Task: estimate the HSE06 hybrid DFT result for the (110) surface of cubic CaZrF6 [Fm-3m] (12.0 Å film).
Answer: electron affinity 2.35 eV

Task: estimate the SCAN+rVV10 result for the (11-20) surface of InAl3As3Sb [R3m] (8.4 Å film).
Answer: electron affinity 4.09 eV

Task: estimate the rVV10+SOC result for a sheet of UO2F2 [R-3m] (4 layers).
Answer: electron affinity 7.17 eV

Task: estimate the r2SCAN meta-GGA result for the (110) surface plane of iridium indium oxide IrInO4 [I4_1md] (9.3 Å film).
Answer: electron affinity 6.30 eV